Calculated properties

K₂ReBr₂Cl₄ (I4/mmm, tetragonal) by r2SCAN with spin-orbit coupling, self-consistent => K (self-consistent r2SCAN+SOC) -0.66 MJ/m³, self-consistent r2SCAN magnetic anisotropy energy per magnetic atom -1.002 meV
Ca₃AlN₃ (C2/m, monoclinic) by r²SCAN => magnetization M 0.00 Bohr magnetons per atom
Zn₃FeInO₆ (R3m, rhombohedral) by r2SCAN+U => volume per atom 11.8 Å3/atom
strontium thiocyanate (Sr(SCN)₂) (C2/c, monoclinic) by r²SCAN => density 2.52 g/cm^3, decomposition energy ΔE_d (compound minus competing phases) 144 meV per atom, cohesive energy 5.21 eV per atom
LiNi₄ZnGe₂ (P4/mmm, tetragonal) by r²SCAN => shear modulus 46 GPa, tensile modulus 126 GPa
Na2ZrS3 (P21/m) by rev-vdW-DF2 => magnetization M 0.00 Bohr magnetons per atom
LaMg₃As₃ (R3̄, rhombohedral) by r²SCAN => volume per atom 25.8 Å3/atom
HgBe₄S₅ (I4̄, tetragonal) by HSE06 => theoretical electronic band gap 4.28 eV
Zn₃Al₂Te₆ (Cm, monoclinic) by HSEsol => theoretical electronic band gap 2.38 eV
LaRe₂B₂ (I4/mmm, tetragonal) by r²SCAN => ΔH_f -0.26 eV per atom
GaZrF5 (P4mm) by HSE06 => ΔH_f -3.23 eV per atom
double perovskite Ca₂NiOsO₆ by r²SCAN => ΔH_f -2.09 eV per atom